DFT results

Formula	System	Method	Remark	Result
unsupported 6-cation-layer Hf₀.₅Zr₀.₅O₂ (101) slab cleaved from the tetragonal P42/nmc phase	indexed on a 3.6 × 3.6 × 5.2 Å cell, Hf and Zr in alternate planes, with 2 H2O taken up on each face, doped with 1 La for Hf and 1 interstitial H per 45 Å² cell, dopants in the second cation layer at the face with the higher vacuum level before doping	PBEsol on r2SCAN+rVV10 geometries	not checked against measurements	energy to dissolve hexagonal La₂O₃ along with H₂O in the host and precipitate monoclinic HfO₂ -0.518 eV per La
a free-standing (001) film of 6 cation layers cut from polar orthorhombic (Pca21) ZrO2	polar axis c, 1×2 cell, with 2 × (OH⁻ added on the positive face and H⁺ added on the negative face), doped with 1 La for Zr and 1 interstitial H per 53 Å² cell, dopants in the middle layers	LDA on r2SCAN+rVV10 geometries	not checked against measurements; includes a rearrangement of a face	energy to dissolve hexagonal La₂O₃ along with H₂O in the host and precipitate monoclinic ZrO₂ -0.617 eV per La
unsupported (0001) slab of corundum-type α-Al₂O₃ (space group R3̄c) containing 7 cation layers	Miller-indexed on a 4.8 × 4.8 × 13.0 Å cell, 2×2 surface supercell, no adsorbates, 1 La replacing Al per 78 Å² cell in the first subsurface cation layer	PBEsol on r2SCAN+rVV10 geometries	not checked against measurements	solution energy (taking up hexagonal La2O3 and giving off corundum) 2.765 eV per La; change in the vacuum level difference across the slab relative to the undoped slab (surface closer to the dopants minus surface farther away) -0.98 eV
substrate-free TiO₂ film (tetragonal rutile, P42/mnm) with (110) orientation and 6 layers of cations	dopants in the surface cation layer: 1 La for Ti and 1 interstitial H in a bare 2×1 cell of 38 Å²	r2SCAN+rVV10	not checked against measurements	solution energy (taking up hexagonal La2O3 and H2O and giving off rutile TiO2) -0.306 eV per La; change in the vacuum level difference across the slab relative to the undoped slab (surface closer to the dopants minus surface farther away) -2.71 eV
slab model of the orthorhombic Pca21 HfO₂ (111) surface (free-standing, 6 cation layers)	c-polarized, +P face with 1 extra OH⁻ and −P face with 1 extra H⁺, doped 2 La for Hf with 1 O vacancy per 45 Å² cell, dopants at the +P surface	one-shot HSE06 on r2SCAN+rVV10 orbitals and geometries	not checked against measurements	La dissolution energy from hexagonal-phase La₂O₃, with monoclinic HfO₂ as by-product -1.118 eV per La